According to harmonic transition-state theory on RPBE//rev-vdW-DF2, the reaction Al(N(CH3)2)(EtCp)* → Al(N(CH3)2)* + (EtCp)* on Al/Ru-terminated RuAl(110) (remark: an adsorbate's ring lies on the surface, and has nearly left its metal; the barrier may be far too high, as the top wasn't joined to the reactant; no saddle, as the path falls straight to the products) has a base-10 logarithm of the forward reaction rate constant in s⁻¹ at 200 °C of 13.0, a base-10 logarithm of the forward reaction rate constant in s⁻¹ at 300 °C of 13.1 and a base-10 logarithm of the forward reaction rate constant in s⁻¹ at 400 °C of 13.1.
According to r2SCAN, an In atom (with a share of the trapped electrons; neighbours O at 2.17, 2.21, 2.22, 2.23 and 2.30 Å; nearest metal Ga at 2.84 Å; 1.88 Å from the defect) at an O vacancy (charge 0; the missing O was bonded to 1 In and 2 Ga; nearest metals Ga at 1.5 Å, In at 1.9 Å, Ga at 2.4 Å, Ga at 3.3 Å and Ga at 3.7 Å) in amorphous In-Ga-Zn-O (In:Ga:Zn = 2:3:1) (remark: a learned potential made the glass) has an increase in s-electron count within the atomic sphere relative to the same atom without the defect of 0.05.
According to r2SCAN, a Zn atom (neighbours O at 1.93, 1.95, 1.97 and 2.06 Å; nearest metal Zn at 2.98 Å; 2.24 Å from the defect) at an O vacancy (charge +2; the missing O was bonded to 1 Ga and 3 Zn; nearest metals Ga at 1.8 Å, Zn at 2.2 Å, Zn at 2.3 Å, Zn at 2.3 Å and Zn at 3.1 Å) in amorphous Ga-Zn-O with Ga:Zn = 1:2 (remark: not checked against measurements; a learned potential made the glass; without the cell's charged background, about 0.2 eV higher per unit of positive charge; with the core hole its sign may differ) has an initial-state contribution to the Zn 1s binding energy shift from the average over Zn atoms in the defect-free film of 0.53 eV and a Zn 1s BE shift (initial state only, same atom, defective minus pristine) of 0.89 eV.
At the TASK level, a near-interface N vacancy complexed with 2 H atoms for SiO2 on the polar faces of GaN (1.3 Å into the GaN from its (0001) gallium-face interface with SiO2 (interface 1)) (remark: one site in one model; a metastable level in HSE06; the same calculation in HSE06 missed its lab check) shows a trap energy E_T − E_V for the 0/-1 transition, with respect to the GaN valence band of 1.86 eV.
According to r2SCAN, the tin–vacancy complex (Sn_In–Vac_In) in bixbyite indium oxide (space group Ia-3) (6-fold O-coordinated In site (mean distance 2.18 Å) and 6-fold O-coordinated In site (mean distance 2.19 Å), total magnetic moment 1 μB for q = -1 and 0 μB for q = -2, metastable configuration for q = -2) (remark: one charge is never the lowest (negative U); the host also self-traps holes; such energies were too low in their lab check) has a classical (Franck-Condon) emission energy for radiative hole capture at charge -2 of 0.54 eV.
At the ωB97X-D3(BJ) level, the SiF(NH2)3 + NH3 → Si(NH2)4 + HF protolysis transition state in the gas phase (on the singlet surface) shows an imag. freq. (abs. value) of 337 1/cm and a total Hirshfeld charge of the reactant 1 fragment of -0.25 e.
According to rev-vdW-DF2, a bilayer of MoSiGeN4 (N-Ge-N-Mo-N-Si-N from the bottom) on WSi2N4 in AbBcBbA BaAcAaB stacking (sites lettered from the bottom, anions in capitals, strained to a common lattice) (remark: not checked against measurements) has a distance from the top atomic plane of the lower layer to the bottom atomic plane of the upper layer of 2.856 Å, an electrostatic potential offset between vacuum plateaus (top minus bottom) of 633.2 mV, a rigid-layer shear (C) mode frequency of 20.5 1/cm and a layer-breathing mode (LBM) frequency for rigid layers of 29.8 1/cm.
According to r2SCAN on HSE06 geometries, nickel incorporated on the hafnium sublattice in hafnon (hafnium silicate) (charge -1, spin 3/2, about Cs symmetry, nucleus: O with 1 Si at 1.63 Å, 1 Ni at 2.10 Å and 1 Hf at 2.21 Å, 2.1 Å from the atom with the most spin, mean of 2 alike) (remark: in a test radical the isotropic part was over 25% off the all-electron value) has a ¹⁷O isotropic hyperfine coupling constant of -29.9 MHz and an axial component of the ¹⁷O hyperfine tensor, (A∥ − A_iso)/2 of -5.94 MHz.
According to r2SCAN+rVV10//rev-vdW-DF2, the reaction ScCp3* → ScCp2* + (Cp)* on Al/Sc-terminated Al3Sc(111) precovered with 2.5 CH3CH(CH2)CH3 per nm² (2.03 nm² cell) (remark: the same calculation in rev-vdW-DF2 missed its lab check on clean surfaces' barriers; the barrier may be too high, as the path starts above the reactants' lowest state; any barrier to entering the layer is left out; only an estimate, as no saddle converged) has a transition-state energy relative to the gas-phase reactant of -0.84 eV.
According to r2SCAN, S migration by the vacancy mechanism in 3C-SiC (space group F-43m) (path: the lowest for long-range travel, on Si's site, paired with a vacancy of Si, charge 0) (remark: not checked against measurements) has a lowest principal value of the elastic dipole difference, saddle point minus orientation-averaged ground state (positive = expansive) of -11.0 eV, a middle eigenvalue of ΔP = P_saddle − ⟨P_ground state⟩, with ⟨ ⟩ the average over orientations (positive for lattice expansion) of 0.5 eV and a max. principal value of the migration dipole tensor, transition state minus orientational average of the ground state (> 0 for expansion) of 15.9 eV.
At the rev-vdW-DF2 level, I* on Pt(111) shows a change in zero-point energy upon adsorption of 0.02 eV, a q_ads (Bader) of 0.18 e, a ΔΦ (after minus before adsorption) at one adsorbate per 1.29 nm² of -0.44 eV and a highest harmonic vibrational frequency of the adsorbate of 124 1/cm.
At the HSE06 on r2SCAN geometries level, an O atom (bonded to 3 In; 3.02 Å from the defect) at interstitial H (charge -1; as H on metal; nearest metals In at 1.8 Å, Zn at 2.0 Å, Ga at 2.7 Å, In at 2.8 Å and Zn at 2.9 Å) in amorphous In-Ga-Zn oxide (In:Ga:Zn = 3:1:2) (remark: such values missed their lab check; a learned potential made the glass; usually not the lowest form at this charge; includes a lasting rearrangement of the glass) shows a ¹⁷O NMR quadrupolar coupling parameter C_Q of 5.22 MHz.